Calculated properties

At the PET-OMAD-S+D3(BJ) (machine-learned potential) level, orthorhombic In$_3$Al$_2$As$_2$Bi$_3$ [Imm2] shows a bulk modulus of 48 GPa.